First-principles data

At the PBE0-D3(BJ) on r²SCAN+rVV10 geometries level, one CO2 molecule in bridged organosilica glass (SiCOH) with 25% CH2 and 75% O bridges (simulated as Si32C16O48H32) (at one cell's bottleneck, in a ring of 8 Si and 8 O atoms, centred 2.13 Å from the nearest atom of the undisturbed glass, closest contact O to H 2.10 Å) (remark: not checked against measurements; the glass is a bond-switching model) shows an overall permeation barrier along the optimal minimum-energy path (MEP) through the glass, referenced to the isolated gas species of 0.16 eV and a diffusion barrier (highest point on the lowest-barrier path through the glass, relative to the lowest-energy site) of 0.55 eV.
At the r²SCAN+rVV10 level, one Ne atom in amorphous Si2N2O (at one cell's bottleneck, in a ring of 5 Si, 4 N and 1 O atoms, centred 1.85 Å from the nearest atom of the undisturbed glass, closest contact Ne to O 2.19 Å) (remark: not checked against measurements; a learned potential made the glass) shows an overall permeation barrier along the optimal minimum-energy path (MEP) through the glass, referenced to the isolated gas species of 2.24 eV, a diffusion barrier (highest point on the lowest-barrier path through the glass, relative to the lowest-energy site) of 2.38 eV and a zero-point energy (ZPE) correction to the energy barrier for permeation of 0.05 eV.